r²SCAN+rVV10 run on C₅H₁₂ClNO (P2₁/c) finished: hull distance = 144 meV per atom, E_coh = 4.10 eV per atom, ρ_calc = 1.40 g/cm³
DFT-r2SCAN run on CaIn₂Ge (P4/mmm) finished: cell volume per atom = 23.8 Å³/atom
DFT-r2SCAN run on Nb₃V (Fm3̄m) finished: real permittivity ε′ at 633 nm = -1.4, absorptive part ε2 of the complex permittivity for 633 nm light = 24
DFT-r2SCAN run on V₂Mo₂Cr (Cmcm) finished: rigidity modulus = 91.7 GPa, elastic modulus (E) = 236 GPa, Poisson coefficient = 0.29, ρ_calc = 8.22 g/cm³, inverse volume compressibility = 186 GPa, universal anisotropy factor AU = 0.58
DFT-r2SCAN run on CsSr₂PuO₅ (Immm) finished: E_f = -2.88 eV per atom
DFT-r2SCAN run on Ca₃Ir₂Ge₄ (C2/m) finished: real permittivity ε′ at 633 nm = 3.3, absorptive part ε2 of the complex permittivity for 633 nm light = 14
DFT-r2SCAN run on YCrRh₄Ga₂ (P4/mmm) finished: product of resistivity and electron mean free path along the least favourable axis = 127 ×10⁻¹⁶ Ω m²
r²SCAN+U shifted to the HSE06 gap run on Rb3CrF6 (Fm-3m) finished: lowest photon energy with direct absorption coefficient α_dir ≥ 10 μm⁻¹ = 8.87 eV, absorption coefficient at 589 nm from direct transitions = 0.00 per μm, ideal solar conversion efficiency of a 0.5 micron thick PV cell without phonon-assisted absorption = 0.0 %